the reaction Al(CH3)3F* → Al(CH3)3* + F* on Al-terminated RuAl(100) precovered with 16.7 F per nm², 1.07 nm² cell
functional: RPBE//rev-vdW-DF2
remark: the surface itself rearranges; an adsorbed state may be short-lived; the barrier may be far too high, as the path may not begin at the reactant's lowest pose; the saddle has no imaginary mode on a rigid slab; the layer rearranges into a higher form than its reference, and a lower one may exist; the search may have missed a lower arrangement of the layer
forward activation barrier from the adsorbed reactant: 0.92 eV
reverse E_a relative to isolated adsorbed products: 0.81 eV

disordered RuO2 layer on Ru(0001), with 3.8 OH per nm² (a model of ruthenium's native oxide), MoCl5 adsorbed on a full inhibitor layer of (dimethylamino)trimethylsilane (bound by SiMe3(NMe2) + H* → SiC3H9* + C2H7N; 2.5 per nm²), less one molecule per cell,, slab cell with a surface area of 1.57 nm²
functional: rev-vdW-DF2//r2SCAN+rVV10
remark: not checked against measurements; includes a rearrangement of the surface; its electronic state is in doubt; one patch of a glass that a learned potential made
molecular adsorption energy (negative if bound): -1.54 eV

gaseous GeO(OH)⁻, singlet, anion of: hydroxooxogermanium
functional: ωB97X-D3(BJ)
Ge Hirshfeld charge: -0.01 e
partial charge (Hirshfeld) of the lone O on central Ge: -0.64 e
q_Hirshfeld(OH): -0.35 e

dissociative ionization of gaseous CHF3 into CHF2 + F⁺ + 2 e⁻ by electron impact
functional: B2GP-PLYP-D3(BJ)//ωB97X-D3(BJ)
remark: this method's mean absolute error is over its lab check's limit
minimum energy thermochemically required for the reaction at 0 K: 22.68 eV

NiF2(110), reaction Ni(CH3)* + F* + CH4(g) → Ni(CH3)2* + HF(g) at a top Ni atom (originally bonded to 5 F), 1.20 nm² cell
functional: RPBE//r2SCAN+rVV10
remark: not checked against measurements; includes a rearrangement of the surface
ΔE of ligand uptake: 1.52 eV

WSi2 (I4/mmm), free-standing 1.26 nm diameter [110] nanowire, 42 atoms per repeat, as W14Si28, 300 K, current along the wire
functional: PBEsol on rescaled r2SCAN geometries
remark: not checked against measurements; functionals differ widely on its moments; its moments gain little, and may vanish with more k-points; the k-mesh may miscount a channel; very sensitive to the Fermi level
ballistic conductance at -0.2 eV relative to the Fermi level: 3.48 G₀
ballistic conductance at -0.1 eV relative to the Fermi level: 1.36 G₀
ballistic conductance at +0.1 eV relative to the Fermi level: 3.76 G₀
ballistic conductance at +0.2 eV relative to the Fermi level: 4.40 G₀

a free-standing (11-20) film of 4 cation layers cut from hexagonal (P-3m1) La2O3, indexed on a 3.9 × 3.9 × 6.1 Å cell, bare
functional: PBEsol on r2SCAN+rVV10 geometries
remark: not checked against measurements
surface energy γ (mean of both faces): 1.05 J m-2
energy relative to the bulk hexagonal (P-3m1) phase: 678.7 meV per cation
abs. face-to-face vacuum-level offset: 0.00 eV

a-In–Ga–Zn–O with cation ratio In:Ga:Zn = 4:2:3, O atom (of a hydroxyl; neighbours Zn at 2.02 Å (which has 4 O), Zn at 2.05 Å (4 O), In at 2.30 Å (6 O); H at 0.993 Å; 0.99 Å from the defect) at interstitial H (charge +1; as a hydroxyl; nearest metals Zn at 2.3 Å, Zn at 2.4 Å, In at 2.7 Å, In at 2.8 Å and Ga at 2.9 Å), spectral broadening 1 eV, measured ZnO peak used as the energy calibration standard
functional: r2SCAN with half a core hole
remark: not checked against measurements; a learned potential made the glass; the structure isn't a minimum in HSE06; includes a lasting rearrangement of the glass
O K-edge σ_abs at peak 1 of 3: 0.99 Mb
O K-edge XAS intensity at the top of peak 2 of 3 (as a cross section): 1.07 Mb
O K-edge XANES peak cross-section (peak 3 of 3): 1.29 Mb

amorphous In-Ga-Zn oxide (In:Ga:Zn = 5:1:3), O atom (bonded to 2 In, 1 Ga and 1 Zn; 2.86 Å from the defect) (the higher in coupling of 2 such) at an O vacancy holding one H (charge +1; as H on metal; the missing O was bonded to 2 In and 1 Zn; nearest metals In at 2.1 Å, In at 2.1 Å, Zn at 2.2 Å, In at 3.2 Å and Zn at 3.2 Å)
functional: LAK on r2SCAN geometries
remark: such values missed their lab check; a learned potential made the glass
C_Q(¹⁷O): 2.64 MHz

bare TiN(100), surface Ti atom (bonded to 5 N, and to F of the adsorbate; 0.1 Å below the adsorbate-free surface's top heavy atom; one of 2 alike) beside intact adsorbed CF3COOH, coverage 0.86 per nm²
functional: r2SCAN ΔSCF on r2SCAN+rVV10 geometries
remark: its lab check passed, but had no case like this; at best metastable, as a reacted form is lower
binding energy offset of the titanium 2p3/2 photoemission peak from the substrate's own peak: -0.01 eV
Ti 2p3/2 initial-state shift vs. the substrate line: 0.07 eV
Ti 2p3/2 final-state shift vs. the substrate line: -0.08 eV

lutetium and tantalum co-doped HfO2, monoclinic P21/c polymorph, 6.25% and 6.25% of cation sites respectively, stress-free, Hf28Lu2Ta2O64 SQS supercell, one configuration
functional: r2SCAN meta-GGA
remark: not checked against measurements
energy above the polar orthorhombic phase (Pca2_1): -57.2 meV per formula unit

aqueous conversion of [NbO(O2)(OH)2(H2O)2]⁻ (distorted pentagonal bipyramidal, singlet, ligand bound by 2 O) to [NbO(O2)(OH)2(H2O)]⁻ (octahedral, singlet, ligand bound by 2 O), balanced by liquid water; ligand, in any protonation state: peroxide
functional: r2SCAN-D4/SMD//B3LYP-D4 with no outer waters
remark: not checked against measurements
ΔG° at 25 °C: -3.9 kJ/mol